Calculated properties

r2SCAN+rVV10 gives the point defect Co_Pd in La3Pd2Ni7 in C2/m, no. 12 (site fraction 1/6) (remark: doubtful: it includes the strain energy of another functional's geometry) a substitution energy of 1.21 eV. DFT (LDA) gives Bi substituting for S (next to 1 Mo and 2 Ti) in TiMo2S3Se3 in Cm (1 in 9) (remark: doubtful: it includes the strain energy of another functional's geometry) a substitution energy of 2.25 eV. DFT (r2SCAN) predicts that the point defect Ti_Mo in Ta4Mo2RuCo in R-3m, no. 166 (site fraction 1/8) has a substitution energy of 0.88 eV. hybrid DFT (HSE06) predicts that the point defect Pb_La in hexagonal lanthanum oxide (site fraction 1/18) (remark: doubtful: it includes the strain energy of another functional's geometry) has a substitution energy of 7.40 eV. hybrid DFT (HSE06) gives Hf substituting for Y in YPdZn in P31m (1 in 9) a substitution energy of 0.90 eV. HSE06+D3(BJ) predicts that Y substituting for Sr in SrBi2O4 in C2/m (1 in 4) has a substitution energy of -0.67 eV. PET-OMAD-S (machine-learned potential) gives the point defect Si_Ga in Nb10Ga6C in P-31m, no. 162 (site fraction 1/12) a substitution energy of -0.92 eV. DFT (PBEsol) predicts that the point defect Ge_Ga in MgPd2Ga in P63/mmc, no. 194 (site fraction 1/8) has a substitution energy of 0.18 eV. MACE-MPA-0 (machine-learned potential) gives the point defect Bi_S in stannite Cu2HgGeS4 in I-42m, no. 121 (site fraction 1/16) a substitution energy of 1.52 eV. SCAN+rVV10 predicts that V substituting for Hg (site 4 of 4) in Hg7STe6 in I-4m2 (1 in 14) (remark: doubtful: it includes the strain energy of another functional's geometry) has a substitution energy of 0.13 eV. DFT (r2SCAN) gives the point defect Cd_Hg in AgHg2InTe4 in I-42m, no. 121 (site fraction 1/8) a substitution energy of -0.74 eV. MS0 gives the point defect Si_Zn in wolframite-type zinc tungstate (site fraction 1/4) (remark: doubtful: it includes the strain energy of another functional's geometry) a substitution energy of 0.48 eV.